Simulation summary

* Cu2ZnSiS4 [Pmn21], neutral Cu vacancy, Cu-rich: r²SCAN energy of formation 0.52 eV
* Nd2Ir2O7 [Fd-3m], neutral O vacancy, O-rich: r²SCAN energy of formation 4.17 eV
* IrOsSSbSeTe [Pc], point defect V_Te (q = 0), Te-rich conditions: r²SCAN energy of formation 4.24 eV
* W5Re2C7 [Amm2], neutral C vacancy, C-rich: PBEsol energy of formation 2.56 eV
* Ag₁₅Cd₄O₂₀ [R3c], point defect V_O (q = 0), O-rich conditions: r²SCAN energy of formation 0.56 eV
* Ba13Au14As14 [P-3], neutral Ba vacancy, Ba-rich: r²SCAN energy of formation 4.22 eV
* KTaMo2Se6 [P-62m], neutral Se vacancy, Se-rich: r²SCAN+rVV10 energy of formation 3.27 eV
* B₆N₂₀Sr₂₁ [Pm], point defect V_N (q = 0), N-rich conditions: r²SCAN energy of formation 0.48 eV